Crystal; Case; Theory; Remark; Log10 of an upper bound on the total one-step unimolecular decomposition rate in s⁻¹ (100 °C); Log10 of an upper bound on the total one-step unimolecular decomposition rate in s⁻¹ (200 °C); Log10 of an upper bound on the total one-step unimolecular decomposition rate in s⁻¹ (300 °C); Log10 of an upper bound on the total one-step unimolecular decomposition rate in s⁻¹ (400 °C); Temperature at which an upper bound on the total one-step unimolecular decomposition rate reaches 0.01 s⁻¹ [°C]
gaseous CH3NCHC(CH2)OH; partial pressure 10 Pa in 100 Pa of N2; unimolecular rate theory on CCSD(T)//PBE0-D3(BJ); "the same calculation in ωB97M-V missed its lab check on main-group rates; faster routes may be missing"; -27.3; -17.5; -11.1; -6.6; 545
gaseous Mo(C6H6)2; partial pressure 10 Pa in 100 Pa of N2; unimolecular rate theory on ωB97M-V//PBE0-D3(BJ); "this method missed its lab check on main-group rates; unsure, as CCSD(T) disagrees"; -26.7; -17.1; -10.8; -6.5; 545